We ran HSE06 on Be on Si's site next to Ga on Si's site in 4H-SiC [P63mc] (4H polytype, charge 0, spin 1/2, on the hexagonal site of Si and the hexagonal site of Si, about C1 symmetry, nucleus: Be with 3 C at 1.78 to 1.89 Å, part of the defect, 1.89 Å from the atom with the most spin) (remark: not fully relaxed; probably depends on the cell's size) and found that its isotropic ⁹Be HFCC a_iso is 1.36 MHz, its dipolar hyperfine coupling constant T of ⁹Be (A∥ = a_iso + 2T) is -1.01 MHz, its e²qQ/h (⁹Be) is 1.27 MHz, its quadrupole asymmetry parameter is 0.69, its Voronoi spin population of the atom is 0.032 electrons and its s-orbital spin population in the atom's PAW sphere is -0.001 electrons. When a defect pair of a Be dopant on an Al site and a Sc dopant on an Al site in AlN (charge 0, spin 1/2, about C1 symmetry, nucleus: Be with 3 N at 1.68 to 1.74 Å, part of the defect, 2.6 Å from the atom with the most spin) is calculated with HSE06, the isotropic ⁹Be HFCC a_iso is 1.03 MHz, the dipolar hyperfine coupling constant T of ⁹Be (A∥ = a_iso + 2T) is -0.56 MHz, the e²qQ/h (⁹Be) is 2.03 MHz, the quadrupole asymmetry parameter is 0.01, the Voronoi spin population of the atom is 0.006 electrons and the s-orbital spin population in the atom's PAW sphere is -0.001 electrons.